DFT results

[ωB97M-V with measured sublimation enthalpies and rev-vdW-DF2's formation energy of the solid] reaction Ni(dmap)2(g) + SiH3N(CH3)2(g) → NiSi(s) + 2 CH3N(CH3)CH2C(CH3)O(g) + CH3NCH2(g) + 3 H2(g), dmap: 1-dimethylamino-2-propoxide (remark: this method missed its lab check): enthalpy of reaction at 298 K = 0.92 eV
[RPBE//rev-vdW-DF2] NH₃ adsorbed on the MeCp-precovered Ir(111) surface (1.9 MeCp/nm²), 1.61 nm² cell (remark: the same calculation in rev-vdW-DF2 missed its lab check on clean surfaces; the clean surface's cell may differ in width): ΔΔE_ads vs. clean surface (positive = weaker binding) = 0.55 eV